| Crystal | Space group | System | Method | Remark | Result |
|---|---|---|---|---|---|
| reaction CO* → C* + O* on Si-terminated PtSi(011) (axes b < a < c) | - | - | RPBE//rev-vdW-DF2 | not checked against measurements; the surface itself rearranges | Δ$_r$E for separately adsorbed species 1.08 eV |
| diamond cubic Si | Fd-3m | interstitial Mn, charge +1, spin 2, about C3v symmetry, nucleus: Si with 4 Si at 2.34 to 2.35 Å, 4.81 Å from the atom with the most spin, mean of 3 alike | HSE06 | the isotropic part lacks core polarization | ²⁹Si A-tensor principal component of least magnitude -2.83 MHz; ²⁹Si hyperfine parameter A$_2$ (principal values ordered by magnitude) -2.91 MHz; largest-magnitude principal value of the ²⁹Si hyperfine tensor -4.81 MHz |
| elementary step Al(CH$_3$)$_2$* → Al(CH$_3$)* + CH$_3$* on θ-CuAl$_2$(001) with Al termination | - | - | harmonic transition-state theory on r²SCAN+rVV10//rev-vdW-DF2 | the same calculation in rev-vdW-DF2 missed its lab check on barriers | log10(k$_1$/s⁻¹), forward step, T = 200 °C 11.3; log10(k$_1$/s⁻¹), forward step, T = 300 °C 11.6; log10(k$_1$/s⁻¹), forward step, T = 400 °C 11.8; log₁₀(k_−1/s⁻¹), reverse step, per site with θ = 1 for each reacting adsorbate, T = 300 °C 9.4 |
| polar orthorhombic (Pca21) ZrO2 with Sr on 3.12% of the cation sites and compensating vacancies on 1.56% of the O sites | - | (001) film at +2% biaxial strain, one quasi-random Zr31SrO63 cell, lowest unconstrained path found for polarization reversal in 32 formula units | HSE06 on r²SCAN+rVV10 geometries | - | calculated bandgap (at the transition state) 5.07 eV |